crystal  space group  case  method  ω at 50% κ_ph accumulation [cm^-1]  ω at 90% κ_ph accumulation [cm^-1]
CaBiO3  R3, #146  temp. 600 K  r²SCAN  43  162
chalcopyrite CuAlSe2  -  temp. 600 K  r²SCAN  30  73
Tb6OsI10  P-1  at 300 K  r²SCAN+rVV10  19  55
CsGdHgSe3  Cmcm  at 300 K  r²SCAN+rVV10  29  81
Ba5SrTe6  C2/m, #12  temp. 600 K  r²SCAN+rVV10  44  76
Ba2BeP2  Ibam, #72  temp. 300 K  r²SCAN+rVV10  46  104
ZrS2  P63mc, #186  temp. 300 K  r²SCAN+rVV10  53  150
CoRhAsO6  P-31c  at 300 K  r²SCAN+U  85  203